Calculated properties

Ag5Zn2Al (Pbam, #55); r²SCAN; reflectance (450 nm) 71 %; reflectance (550 nm) 71 %; reflectance (633 nm) 72 %; reflectance (650 nm) 73 %
La2Pt2Ag3 (C2/m, #12); r²SCAN; reflectance (450 nm) 41 %; reflectance (550 nm) 43 %; reflectance (633 nm) 48 %; reflectance (650 nm) 48 %
BaSr2Ag2Sn2 (R-3m, #166); r²SCAN; reflectance (450 nm) 46 %; reflectance (550 nm) 50 %; reflectance (633 nm) 49 %; reflectance (650 nm) 49 %
CaAg8 (I4/mmm, #139); r²SCAN; reflectance (450 nm) 81 %; reflectance (550 nm) 83 %; reflectance (633 nm) 85 %; reflectance (650 nm) 85 %
Ti2S3 (P-31c); r²SCAN; reflectance (450 nm) 29 %; reflectance (550 nm) 33 %; reflectance (633 nm) 28 %; reflectance (650 nm) 28 %
Sc4SnGe2 (I-42d, #122); r²SCAN; reflectance (450 nm) 46 %; reflectance (550 nm) 48 %; reflectance (633 nm) 50 %; reflectance (650 nm) 49 %
Y2RuIrZn (Imm2, #44); r²SCAN; reflectance (450 nm) 47 %; reflectance (550 nm) 47 %; reflectance (633 nm) 51 %; reflectance (650 nm) 52 %
CrPtZn2 (Fm-3m, #225); r²SCAN; reflectance (450 nm) 50 %; reflectance (550 nm) 51 %; reflectance (633 nm) 55 %; reflectance (650 nm) 57 %
Y3MgO (Pm-3m, #221); r²SCAN; reflectance (450 nm) 52 %; reflectance (550 nm) 55 %; reflectance (633 nm) 46 %; reflectance (650 nm) 46 %
YScIn2Te4 (P2/m, #10); r²SCAN+rVV10; reflectance (450 nm) 47 %; reflectance (550 nm) 42 %; reflectance (633 nm) 39 %; reflectance (650 nm) 39 %
Ta6PtIn (Pm-3, #200); r²SCAN; reflectance (450 nm) 56 %; reflectance (550 nm) 63 %; reflectance (633 nm) 63 %; reflectance (650 nm) 63 %
Ag4Au2Sn3 (C2/m); r²SCAN; reflectance (450 nm) 65 %; reflectance (550 nm) 66 %; reflectance (633 nm) 67 %; reflectance (650 nm) 67 %
BaPtCuAl (R3m); r²SCAN; reflectance (450 nm) 46 %; reflectance (550 nm) 53 %; reflectance (633 nm) 60 %; reflectance (650 nm) 60 %
Nb2V3Ni (P63/mmc, #194); r²SCAN; reflectance (450 nm) 57 %; reflectance (550 nm) 61 %; reflectance (633 nm) 60 %; reflectance (650 nm) 59 %
Pr2Co2I (P63/mmc); r²SCAN+rVV10; reflectance (450 nm) 46 %; reflectance (550 nm) 47 %; reflectance (633 nm) 45 %; reflectance (650 nm) 44 %
Hf3TaZn2 (P4/mmm); r²SCAN; reflectance (450 nm) 50 %; reflectance (550 nm) 51 %; reflectance (633 nm) 52 %; reflectance (650 nm) 52 %
PaRuP (P-6m2, #187); r²SCAN; reflectance (450 nm) 56 %; reflectance (550 nm) 52 %; reflectance (633 nm) 55 %; reflectance (650 nm) 54 %
Fe3Rh4 (I4/mmm, #139); r²SCAN; reflectance (450 nm) 58 %; reflectance (550 nm) 60 %; reflectance (633 nm) 65 %; reflectance (650 nm) 65 %
ScPd5Au2 (Pbam, #55); r²SCAN; reflectance (450 nm) 56 %; reflectance (550 nm) 56 %; reflectance (633 nm) 61 %; reflectance (650 nm) 61 %
BaNi5Ga3 (Cmcm); r²SCAN; reflectance (450 nm) 51 %; reflectance (550 nm) 58 %; reflectance (633 nm) 62 %; reflectance (650 nm) 62 %
EuC10 (Im-3, #204); r²SCAN; reflectance (450 nm) 38 %; reflectance (550 nm) 45 %; reflectance (633 nm) 48 %; reflectance (650 nm) 49 %
TaMoSe4 (P-6m2, #187); r²SCAN+rVV10; reflectance (450 nm) 41 %; reflectance (550 nm) 37 %; reflectance (633 nm) 35 %; reflectance (650 nm) 35 %
MgPd5Au2 (Pbam, #55); r²SCAN; reflectance (450 nm) 54 %; reflectance (550 nm) 59 %; reflectance (633 nm) 62 %; reflectance (650 nm) 63 %
Ga3Al (I4/mmm, #139); r²SCAN; reflectance (450 nm) 94 %; reflectance (550 nm) 94 %; reflectance (633 nm) 94 %; reflectance (650 nm) 94 %